[PBEsol] tetragonal Mn₂IrCo₂PdAl₂ (space group P4mm): ρ = 9.509 g/cm³, mean nearest-neighbor separation = 2.527 Å
[r2SCAN] rhombohedral MnHg₃S₂Te₂ (space group R3̄m): ρ = 8.530 g/cm³, mean nearest-neighbor separation = 2.840 Å, a = 4.036 Å, lattice constant c = 40.40 Å, mean bond length between the Hg site and its 6 nearest neighbours = 2.949 Å